Simulation summary

Q: What does bond-order (force field) give for CdZnTe2 (cadmium zinc telluride) [Pmm2, #25] (under biaxial strain of -2% in the (001) plane)?
A: The volume is 30 Å³ per atom.

Q: What does DFT-r2SCAN give for Al3AsSb2 [I-4m2] (-2.4% biaxial strain in the (001) plane)?
A: The strain normal to the (001) plane is 2.253 %.

Q: What does PET-MAD-S 1.6 (machine-learned potential) give for HfZrMo2N4 (hafnium zirconium molybdenum nitride) [P2/m, #10]?
A: The volume is 11 Å³ per atom.

Q: What does DFT-PBEsol give for ZrGe5N8 [R-3m, #166]?
A: The mean electron effective mass is 0.18 electron masses.